* amorphous InGaZnO4, In atom (bonded to 5 O; 3.22 Å from the defect) at an O vacancy holding two H (charge 0; as two H on metals; the missing O was bonded to 1 Ga and 3 Zn; nearest metals Zn at 1.7 Å, Zn at 1.9 Å, Zn at 2.5 Å, Ga at 3.1 Å and In at 3.4 Å): HSE06 on r2SCAN geometries (remark: such values missed their lab check, which had only other elements; a learned potential made the glass) ¹¹⁵In NQCC (C_Q) -198 MHz
* amorphous In-Ga-Zn-O (In:Ga:Zn = 4:2:3), In atom (bonded to 5 O; 3.95 Å from the defect) at an O vacancy (charge +2; the missing O was bonded to 2 In, 1 Ga and 1 Zn; nearest metals In at 2.0 Å, Zn at 2.3 Å, Ga at 2.3 Å, In at 2.7 Å and In at 3.4 Å): r2SCAN (remark: such values missed their lab check, which had only other elements; a learned potential made the glass; the structure isn't a minimum in HSE06) ¹¹⁵In NQCC (C_Q) 196 MHz, quadrupolar asymmetry parameter η_Q 0.21
* amorphous In-Ga-Zn-O (In:Ga:Zn = 2:2:1), In atom (bonded to 5 O; 3.11 Å from the defect) at interstitial H (charge +1; as a hydroxyl; nearest metals Ga at 2.3 Å, Zn at 2.5 Å, Zn at 2.9 Å, In at 3.0 Å and In at 3.1 Å): HSE06 on r2SCAN geometries (remark: such values missed their lab check, which had only other elements; a learned potential made the glass; the sign means little, as η is near 1) ¹¹⁵In NQCC (C_Q) -149 MHz
* amorphous In-Ga-Zn-O (In:Ga:Zn = 10:1:1), In atom (bonded to 4 O and 1 H; to 4 O without the defect; 2.28 Å from the defect) at interstitial H (charge -1; as H on metal; nearest metals In at 1.9 Å, In at 2.3 Å, In at 2.9 Å, Ga at 3.1 Å and Ga at 3.4 Å): r2SCAN (remark: such values missed their lab check, which had only other elements; a learned potential made the glass; usually not the lowest form at this charge) ¹¹⁵In NQCC (C_Q) -158 MHz, quadrupolar asymmetry parameter η_Q 0.67
* indium zinc oxide (amorphous, 1 In per 1 Zn), In atom (with a share of the trapped electrons; neighbours O at 2.17, 2.18, 2.19, 2.49 and 2.53 Å; nearest metal Zn at 2.98 Å; 1.95 Å from the defect) at an O vacancy (charge 0; the missing O was bonded to 2 In and 2 Zn; nearest metals Zn at 1.6 Å, In at 2.0 Å, Zn at 2.1 Å, In at 2.3 Å and Zn at 3.4 Å): LAK on r2SCAN geometries (remark: such values missed their lab check, which had only other elements; a learned potential made the glass; it may ionize in a larger cell) ¹¹⁵In NQCC (C_Q) 199 MHz, quadrupolar asymmetry parameter η_Q 0.28
* amorphous In-Ga-Zn-O (In:Ga:Zn = 2:1:1), In atom (bonded to 4 O; 3.34 Å from the defect) at an O vacancy holding one H (charge +1; as H on metal; the missing O was bonded to 3 In and 1 Zn; nearest metals In at 1.9 Å, In at 2.5 Å, Zn at 2.6 Å, In at 2.7 Å and In at 3.3 Å): LAK on r2SCAN geometries (remark: such values missed their lab check, which had only other elements; a learned potential made the glass; includes a lasting rearrangement of the glass; the sign means little, as η is near 1) ¹¹⁵In NQCC (C_Q) -227 MHz
* amorphous In-Ga-Zn-O (In:Ga:Zn = 1:3:6), In atom (neighbours O at 2.11, 2.14, 2.18, 2.22, 2.23 and 2.30 Å; nearest metal Zn at 3.13 Å; 2.89 Å from the defect) at interstitial H (charge +1; as a hydroxyl; nearest metals Ga at 2.3 Å, Zn at 2.5 Å, In at 2.6 Å, In at 2.9 Å and Ga at 2.9 Å): r2SCAN (remark: such values missed their lab check, which had only other elements; a learned potential made the glass) ¹¹⁵In NQCC (C_Q) -188 MHz, quadrupolar asymmetry parameter η_Q 0.37
* amorphous In-Ga-Zn-O (In:Ga:Zn = 4:1:1), In atom (neighbours O at 2.13, 2.14, 2.16 and 2.17 Å; H at 1.84 Å; nearest metal In at 3.17 Å; 1.84 Å from the defect) at an O vacancy holding two H (charge 0; as two H on metals; the missing O was bonded to 4 In; nearest metals In at 2.2 Å, In at 2.2 Å, In at 2.2 Å, In at 2.3 Å and In at 3.7 Å): LAK on r2SCAN geometries (remark: such values missed their lab check, which had only other elements; a learned potential made the glass; includes a lasting rearrangement of the glass) ¹¹⁵In NQCC (C_Q) 256 MHz, quadrupolar asymmetry parameter η_Q 0.56
* amorphous In-Ga-Zn-O (In:Ga:Zn = 3:1:2), In atom (bonded to 5 O; to 6 O without the defect; 2.06 Å from the defect) at an O vacancy (charge +2; the missing O was bonded to 2 In, 1 Ga and 1 Zn; nearest metals In at 2.1 Å, In at 2.3 Å, Ga at 2.4 Å, Zn at 2.9 Å and Ga at 3.3 Å): r2SCAN (remark: such values missed their lab check, which had only other elements; a learned potential made the glass; includes a lasting rearrangement of the glass) ¹¹⁵In NQCC (C_Q) 223 MHz, quadrupolar asymmetry parameter η_Q 0.32
* amorphous In-Ga-Zn-O (In:Ga:Zn = 5:1:3), In atom (bonded to 5 O; 3.36 Å from the defect) at an O vacancy holding two H (charge 0; as two H on metals; the missing O was bonded to 3 In and 1 Zn; nearest metals In at 1.9 Å, In at 2.5 Å, In at 2.5 Å, Zn at 2.6 Å and In at 3.6 Å): LAK on r2SCAN geometries (remark: such values missed their lab check, which had only other elements; a learned potential made the glass) ¹¹⁵In NQCC (C_Q) 362 MHz
* amorphous form of In2O3, In atom (bonded to 6 O; 3.72 Å from the defect) at an O vacancy holding one H (charge +1; as H on metal; the missing O was bonded to 4 In; nearest metals In at 1.9 Å, In at 2.2 Å, In at 2.3 Å, In at 2.5 Å and In at 3.7 Å): r2SCAN (remark: such values missed their lab check, which had only other elements; a learned potential made the glass) ¹¹⁵In NQCC (C_Q) -130 MHz, quadrupolar asymmetry parameter η_Q 0.45
* amorphous In-Ga oxide (In:Ga = 3:1), In atom (neighbours O at 2.03, 2.08, 2.11, 2.12 and 2.31 Å; nearest metal In at 3.19 Å; 2.42 Å from the defect) at an O vacancy (charge +2; the missing O was bonded to 4 In; nearest metals In at 2.4 Å, In at 2.5 Å, In at 2.6 Å, In at 3.1 Å and In at 3.2 Å): HSE06 on r2SCAN geometries (remark: such values missed their lab check, which had only other elements; a learned potential made the glass; includes a lasting rearrangement of the glass) ¹¹⁵In NQCC (C_Q) 243 MHz, quadrupolar asymmetry parameter η_Q 0.10